DFT results

21R-SiC (#160) by PBE+D3(BJ) → calculated minimum direct energy gap 2.955 eV; vs experiment: SiC (3C, F-43m): smallest direct gap 6.0 eV (298 K)